Crystal & Symmetry & Theory & Result \\
\hline
monoclinic MgCeCl$_6$ & C2/m & r2SCAN + spin-orbit coupling & SOC-induced valence-band spin splitting 0.00 meV; valence-band spin-splitting constant 0.00 eV Å; CB spin splitting 0.00 meV; conduction band spin splitting parameter α$_c$ 0.00 eV Å \\
orthorhombic Zr$_2$CuNaSe$_5$ & Cmcm & r2SCAN + spin-orbit coupling & SOC-induced valence-band spin splitting 0.00 meV; valence-band spin-splitting constant 0.00 eV Å; CB spin splitting 0.00 meV; conduction band spin splitting parameter α$_c$ 0.00 eV Å \\
triclinic C$_{26}$H$_{20}$N$_2$O$_2$S$_4$ & P-1 & r2SCAN + spin-orbit coupling & SOC-induced valence-band spin splitting 0.00 meV; valence-band spin-splitting constant 0.00 eV Å; CB spin splitting 0.00 meV; conduction band spin splitting parameter α$_c$ 0.00 eV Å \\
rhombohedral SrNa$_4$Si$_3$O$_9$ & R32 & r2SCAN + spin-orbit coupling & SOC-induced valence-band spin splitting 2 meV; CB spin splitting 0.00 meV \\